Calculated properties

Within r²SCAN, Mg5ZnO6 in P-3m1 is found to have an a-axis lattice constant of 2.977 Å, a cell length c of 14.57 Å, a density of 4.200 g cm⁻³, a mean distance to the closest neighbouring atom of 2.099 Å, a shortest O nearest-neighbour distance of 2.087 Å and a longest O bond length in the first coordination shell of 2.134 Å. YPdZnSi2 in I-4m2 was studied in r²SCAN, where its bulk resistivity × MFP, c direction equals 21.30 10⁻¹⁶ Ω m². Within PBEsol+DMFT, rhombohedral LaFeO3 in R-3c, No. 167 (-3% [0001] uniaxial strain) is found to have a maximum long-time d-shell magnetic moment in the paramagnetic phase of 4.627 μB and a largest instantaneous d-shell magnetic moment of 4.660 μB. Within PBEsol, Ga5P3Se3 in Pmm2, No. 25 is found to have an electron effective mass of 0.20 m_e. MgMoO4 in I41/amd, No. 141 was studied in r2SCAN+rVV10, where its relative energy E_rel (reference: Cmcm structure) equals 74.25 meV atom⁻¹. LaPtZnAl2 in I4mm, No. 107 was studied in HSEsol+SOC, where its calculated band gap equals 0.00 eV. Cs2KLa3Te6 in C2/m, No. 12 was studied in r²SCAN, where its volume equals 42.7 Å3/atom. Mg2Cu3Zn3 in Amm2 was studied in vdW-DF2 (remark: doubtful: this method may have relaxed the cell to another structure than the given one), where its volume equals 16.4 Å3/atom. Within HSE06, W2Re in Cmmm, No. 65 (remark: without LO-TO splitting) is found to have a top zone-centre optical mode of 211 cm-1. ordered NbW0.5Mo0.5 in P4/mmm, No. 123 was studied in r²SCAN, where its volume equals 16.8 Å3/atom. ZnAl4P4S in R3m, No. 160 was studied in vdW-DF2, where its hole effective mass (harmonic mean over directions) equals 0.433 m_e. MgSc3O in Pm-3m (+3% shear strain between [110] and [001]) was studied in r²SCAN, where its density of electronic states g(E) within roughly 0.2 eV on either side of the Fermi level equals 0.525 states/eV per atom, its strain energy Es equals 4.080 meV atom⁻¹ and its shear stress τ equals 2.403 GPa.